When the Ta(Hf)–Nᵢ complex in monoclinic hafnia (lowest-energy configuration for each charge state) is calculated with r2SCAN meta-GGA (remark: the pair may not be bound; not checked against measurements), the relaxation volume for q = +3, EF at the VBM is 0.7 Å^3 and the relaxation volume (charge state +3, electron reservoir at the CBM) is 3.3 Å^3.